Simulation summary

## C4H10Se in P1
LDA results
electron band mass: 0.94 m_0

## LiLa2AuO2S2 in P-4m2
RS-DDH results
theoretical minimum direct band gap: 2.583 eV